{"formula": "monoclinic HfO2", "sg": "P21/c", "case": "La on Hf's site next to S on O's site, charge 0, spin 1/2, on the O site with 3 Hf at a mean 2.08 Å, about C1 symmetry, nucleus: S with 2 O at 2.32 to 2.55 Å, 3 Hf at 2.45 to 2.74 Å and 1 La at 2.94 Å, part of the defect and with the most spin", "xc": "r2SCAN on HSE06 geometries", "remark": "this charge is never the stable one; the isotropic part lacks core polarization", "isotropic ³³S hyperfine constant [MHz]": 55.8, "anisotropic ³³S hyperfine parameter b (A∥ = a + 2b) [MHz]": 55.9}